HSE06 run on Fe2Co2Al7 (C2/m), (010) surface, 11.1 Å film finished: calculated band gap = 0.00 eV